Computed values

When Ta2MoS6 (#176) is calculated with r2SCAN+rVV10, the E_f is -1.1 eV per atom.
We ran r2SCAN on OsNb15N20 (#8) and found that its ρ is 7.67 g/cc, its formation energy with respect to competing phases is 82 meV per atom, its crystal binding energy relative to isolated atoms is 6.67 eV per atom and its DOS at the Fermi level is 0.19 per eV per atom.
When interstitial Ag in ZnInAsSe (R3m) is calculated with the study of a defect (r2SCAN+rVV10, against HSE06's band edges), the defect formation energy (DFE) with E_F at the center of the band gap, under defect-favoring growth conditions is 1.36 eV and the interstitial formation energy at mid-gap (elemental reference) is 1.36 eV.
We ran DD-RSH-CAM with spin-orbit coupling on ordered Mg0.25Cd0.75S (#215) and found that its calculated excess of the smallest direct bandgap over the fundamental bandgap at the DD-RSH-CAM level is 0.00 eV.